Zr in place of Zn at the 180° domain wall on (21-30) in wurtzite ZnO, an IDB* with a kink every 2½ cells, whose step moves those kinks, charge +2, one defect per 89 Å² of wall by r2SCAN on r2SCAN+rVV10 geometries (remark: not checked against measurements) -> clean-wall barrier for an equal wall area 0.486 eV
Y substituting for Hf paired with an O vacancy at the 180° domain wall on (100) in polar orthorhombic (Pca2₁) HfO2, tetragonal pattern inverted, polar layers in register, defect in charge state +1 at (0, 0, 0) and (-0.25, -0.25, -0.25) (non-polar parent cell), 3-fold O site, wall coverage 1 per 51 Å², O-crossing path for wall motion through the cation plane by HSE06 on r2SCAN+rVV10 geometries (remark: not checked against measurements) -> clean-wall barrier for an equal wall area 0.097 eV